Calculated properties

Within r2SCAN, a Si dangling bond (backed by two Ge and one Si) near the interface of HfO2/SiO2 on Si0.75Ge0.25(001) strained to Si (0.6 Å into the Si0.75Ge0.25 from interface 4, the lower (001) face of Si0.75Ge0.25 against SiO2, total charge 0, reaction: Si• + HF → Si-F + H) (remark: one path at one site in one model; the released atom ends up bonded, not free; not checked against measurements) is found to have an energy of the initial state with respect to the neutral dangling bond plus free HF of -0.20 eV, an energy of the reaction-path end point relative to the neutral dangling bond and HF at infinite separation of -0.32 eV and a ΔE$_{rxn}$ (separated reactants → separated products) of 0.48 eV. a dangling bond of N3≡Ga• type near the SiO$_2$ interface with both polar faces of Al$_{0.25}$Ga$_{0.75}$N (0.6 Å into the Al0.25Ga0.75N from interface 1, the metal face, (0001), of Al0.25Ga0.75N against SiO2, total charge 0, reaction: among the atoms of Ga• + HF, a step that breaks O-H and forms O-H) was studied in RPBE (remark: one path at one site in one model; the reactants have a lower arrangement; not checked against measurements), where its energy of the initial state with respect to the neutral dangling bond plus free HF equals -0.20 eV. Within HISS, a Si dangling bond back-bonded to three Si atoms near the HfSiO$_4$/Si(001) interface (0.6 Å into the Si from interface 1, the upper (001) face of Si against HfSiO4, total charge 0, reaction: Si• + HF → Si-F + H) (remark: one path at one site in one model; the released atom ends up bonded, not free; not checked against measurements) is found to have an energy of the initial state with respect to the neutral dangling bond plus free HF of -0.35 eV, an energy of the reaction-path end point relative to the neutral dangling bond and HF at infinite separation of 0.41 eV and a ΔE$_{rxn}$ (separated reactants → separated products) of 0.36 eV. Within HSE06, •Si≡(Ge,O,Si) dangling bond near the interface of the HfO$_2$/SiO$_2$/Si$_{0.5}$Ge$_{0.5}$(001) stack with the Si$_{0.5}$Ge$_{0.5}$ strained to Si (0.7 Å into the Si0.5Ge0.5 from interface 1, the upper (001) face of Si0.5Ge0.5 against SiO2, total charge 0, reaction: Si• + HF → Si-F + H) (remark: one path at one site in one model; the released atom ends up bonded, not free; an end point may not be fully relaxed; not checked against measurements) is found to have an energy of the initial state with respect to the neutral dangling bond plus free HF of -0.02 eV, an energy of the transition state with respect to the neutral dangling bond plus free HF of 1.01 eV, an energy of the reaction-path end point relative to the neutral dangling bond and HF at infinite separation of -0.65 eV and a ΔE$_{rxn}$ (separated reactants → separated products) of -0.03 eV.